- MnFeB2, (100) film, about 7 Å thick (on the ordered crystal's own axes), with Ru for the outermost Fe: DFT-PBEsol vacuum work function 4.98 eV
- (1 0 0)-oriented orthorhombic NbWO₄ surface (space group Cmmm), 14.1 Å thick layer: DFT-PBE vacuum work function 4.71 eV
- (0 0 1)-oriented monoclinic Ni₃Sn₄ surface (space group C2/m), 15.3 Å thick layer: DFT-PBE vacuum work function 4.29 eV
- HfTiSi4 (space group Amm2), (010) surface, 5.4 Å film: DFT-PBE vacuum work function 4.47 eV
- trigonal ZrSeTe (space group P3m1), two-dimensional structure, 2 monolayers: DFT (LDA) vacuum work function 5.18 eV
- TaTiSi₂, (010) slab, roughly 10 angstroms thick, using the ordered phase's crystallographic axes, outermost tantalum atoms replaced by niobium: DFT-r2SCAN vacuum work function 4.06 eV
- In2Bi (space group P63/mmc), (11-20) surface, 5.4 Å film: PW91 vacuum work function 4.09 eV
- RuO2 (space group P42/mnm), (001) surface, 9.4 Å film: DFT-PBEsol vacuum work function 4.54 eV; vs experiment: RuO2 (P42/mnm): work function 4.95 eV (uniformly oxidised above 600 C)
- (1 0 0)-oriented orthorhombic BaSi surface (space group Cmcm), 9.9 Å thick layer: BLYP vacuum work function 0.79 eV
- Nb2VCN2 (space group I4/mmm), (001) surface, 20.0 Å film: PBE+rVV10L vacuum work function 3.16 eV
- (11-20)-oriented rhombohedral Li₅TlIn surface (space group R3m), 11.4 Å thick layer: WC vacuum work function 3.45 eV
- Sb, (0001) film, about 15 Å thick: DFT-PBEsol vacuum work function 4.25 eV
- (10-10)-oriented hexagonal MoN surface (space group P6₃/mmc), 9.8 Å thick layer: BLYP vacuum work function 4.26 eV; vs experiment: MoN (phase not stated): work function 5.33 eV (capacitor top electrode material)
- FeB-type TiSi (space group Pnma), (001) surface, 7.4 Å film: DFT-PBE vacuum work function 4.07 eV
- (10-10)-oriented trigonal CdMn₃Te₄ surface (space group P-3m1), 7.3 Å thick layer: DFT-PBE (remark: not the ground state) vacuum work function 4.66 eV
- NiAl, (110) slab, thickness t ≈ 8 Å: DFT-PBEsol vacuum work function 4.79 eV